At the CHGNet 0.3.0 (machine-learned potential) level, Sc3AlN4 (space group Cmmm) shows a cell volume per atom of 11 Å3/atom.

At the DFT (PBEsol) level, Fe<sub>7</sub>Al<sub>2</sub>Ga<sub>2</sub> (space group P-6m2) (remark: doubtful: it includes the strain energy of another functional's geometry) shows a ΔH<sub>f</sub> of -0.1 eV per atom.

At the DFT (PBEsol) level, CoCu<sub>3</sub>Al<sub>3</sub> (space group Imm2) shows a cell volume per atom of 12 Å3/atom.

At the rigid-ion Morse (force field) level, SrAl<sub>2</sub>TiO<sub>6</sub> (space group R32) (at 3 GPa) shows a cell volume per atom of 10 Å3/atom.

According to PBE+D3(BJ), Sn<sub>2</sub>PtS<sub>5</sub>Se (space group Cm) (+3% biaxial strain in the (100) plane) (remark: doubtful: the k-points may have missed a band edge, or a crossing of bands) has a CBM effective mass of 1.18 m0.

At the DFT (PBE) level, Sn<sub>2</sub>CGe (space group Cm) shows an average distance from the Sn site to its first coordination shell of 2.367 Å.

According to DFT-LDA, Zn4SnGeSi2N8 (space group P1) has a calculated minimum direct band gap of 1.966 eV.

At the vdW-DF2 level, HgPbS<sub>2</sub> (space group P4/mmm) shows an elastic stiffness coefficient c<sub>13</sub> of 26.09 GPa, an elastic stiffness coefficient c<sub>33</sub> of 92.94 GPa, an elastic stiffness coefficient c<sub>44</sub> of 16.48 GPa, a Hill-averaged Poisson ratio of 0.301, a longitudinal sound velocity v<sub>l</sub> (polycrystalline) of 3.281 km s⁻¹ and a S-wave velocity of the polycrystalline material of 1.751 km s⁻¹.

At the DFT (PBE) level, Na<sub>2</sub>Ca<sub>2</sub>SbAs (space group Pmm2) shows a volumetric mass density of 3.099 g/cc, an average nearest-neighbor distance ⟨d<sub>NN</sub>⟩ of 2.944 Å, a lattice constant a of 4.235 Å, a unit-cell parameter b of 5.007 Å, a c lattice constant of 8.159 Å and a mean bond length between the Na site and its 3 nearest neighbours of 2.809 Å.

According to PBE+D3(BJ), SbVTe<sub>4</sub> (space group Pmn2<sub>1</sub>) has a density of states within about 0.4 eV of the Fermi energy of 0.733 states/eV per atom.

At the SevenNet-0 (machine-learned potential) level, HfCo<sub>2</sub>NiSi<sub>4</sub> (space group Pm) shows a ΔH<sub>f</sub> of -0.5 eV per atom.

At the MACE-MPA-0 (machine-learned potential) level, CsInS<sub>2</sub> (space group I4/mcm) shows an elastic stiffness coefficient c<sub>44</sub> of 7.14 GPa, a Hill-averaged Poisson ratio of 0.266, a longitudinal sound velocity v<sub>l</sub> (polycrystalline) of 2.941 km s⁻¹, a S-wave velocity of the polycrystalline material of 1.661 km s⁻¹ and an elastic Debye temperature θ<sub>D</sub> of 173.2 K.